Mg3Y2Si3N8 (space group #6), Sn substituting for Si (site 2 of 2), 1 of 6 replaced | vdW-DF2 (remark: doubtful: it includes the strain energy of another functional's geometry) | substitution energy E_sub 3.45 eV
Hf3TaRu4 (space group #123), Sc substituting for Hf (site 2 of 2), 1 of 12 replaced | r2SCAN+rVV10 (remark: doubtful: it includes the strain energy of another functional's geometry) | substitution energy E_sub -0.34 eV
Ca2Au2PSb (space group P3m1), Bi substituting for Sb, 1 in 9 | vdW-DF-C09 (remark: doubtful: it includes the strain energy of another functional's geometry) | substitution energy E_sub 0.62 eV
TaMo7N8 (space group #8), P substituting for N (site 5 of 6), 1 of 16 replaced | HSE06 | substitution energy E_sub 2.15 eV
MAX-phase Zr2InN, Al substituting for In, 1 of 8 replaced | PET-OMat-S (machine-learned potential) | substitution energy E_sub 0.10 eV
Sr3SiO5 (space group #130), Ge substituting for O (4-fold site), 1 of 20 replaced | PBEsol | substitution energy E_sub 8.02 eV
HfWSi (space group #62), Zn substituting for Si, 1 of 8 replaced | LDA (remark: doubtful: it includes the strain energy of another functional's geometry) | substitution energy E_sub 1.60 eV
rock-salt BaO, Cs substituting for Ba, 1 of 27 replaced | r2SCAN | substitution energy E_sub 4.01 eV
TiTa2W5 (space group #139), Sc substituting for Ti, 1 of 4 replaced | r2SCAN | substitution energy E_sub 1.34 eV
Ag4SnBi (space group #216), Sb substituting for Bi, 1 of 4 replaced | optB88-vdW (remark: doubtful: it includes the strain energy of another functional's geometry) | substitution energy E_sub 0.21 eV
NiAl3 (space group #62), Ga substituting for Ni, 1 of 8 replaced | BEEF-vdW (remark: doubtful: it includes the strain energy of another functional's geometry) | substitution energy E_sub 2.27 eV
Sn2TiO4 (space group #135), P substituting for Sn, 1 of 8 replaced | r2SCAN | substitution energy E_sub 0.39 eV
CaOBr, Te substituting for Br in a sheet, 1 of 8 replaced | PBEsol (remark: doubtful: the cell isn't fully relaxed) | substitution energy E_sub 3.14 eV
Al6C3N2 (space group R-3m), Se substituting for N, 1 in 8 | optB88-vdW (remark: doubtful: it includes the strain energy of another functional's geometry) | substitution energy E_sub 3.56 eV
FeAlGe (space group I4mm), As substituting for Ge, 1 in 9 | r2SCAN | substitution energy E_sub 0.21 eV
Y3CuSiS7 (space group #173), Br substituting for S (site 2 of 3), 1 of 14 replaced | LDA (remark: doubtful: it includes the strain energy of another functional's geometry) | substitution energy E_sub 1.48 eV
Sr3Zn3Ga (space group #2), Al substituting for Zn (next to 2 Zn), 1 of 12 replaced | HSE06 (remark: doubtful: it includes the strain energy of another functional's geometry) | substitution energy E_sub 0.01 eV
Ni2InO4 (space group #141), Mn substituting for Ni, 1 of 8 replaced | r2SCAN | substitution energy E_sub -3.29 eV
La2NiCuGe2 (space group #187), Zr substituting for La, 1 of 8 replaced | r2SCAN+SOC | substitution energy E_sub 0.90 eV
Ca2AgIn (space group #225), Hg substituting for Ag, 1 of 8 replaced | r2SCAN | substitution energy E_sub -0.68 eV
beta-KP2SbSe6 (space group P21), Sr substituting for K, 1 in 4 | HSE06 (remark: doubtful: it includes the strain energy of another functional's geometry) | substitution energy E_sub -0.96 eV
Pb3SnSe2Te2 (space group #160), Sb substituting for Te (next to 6 Pb), 1 of 8 replaced | r2SCAN | substitution energy E_sub 1.34 eV
In6NP3As2 (space group Pm), Pb substituting for In (site 2 of 6), 1 in 12 | optB88-vdW (remark: doubtful: it includes the strain energy of another functional's geometry) | substitution energy E_sub 1.00 eV
PdTe (space group R-3m), As substituting for Te, 1 in 14 | PET-MAD-S 1.6 (machine-learned potential) (remark: doubtful: it includes the strain energy of another functional's geometry) | substitution energy E_sub 0.47 eV